DFT results

HSE predicts that the fluorine adatom defect on an unsupported 2H-WS2 monolayer with 4% in-plane biaxial tensile strain has a most stable charge state for E_F at midgap of 0.00 e, a q_max (stable charge states) of 1 e and a lowest stable charge state of -1 e.
r²SCAN+rVV10 predicts that the titanium adatom defect on an unsupported 2H-MoS2 monolayer with 2% in-plane biaxial tensile strain has a most stable charge state for E_F at midgap of 0.00 e.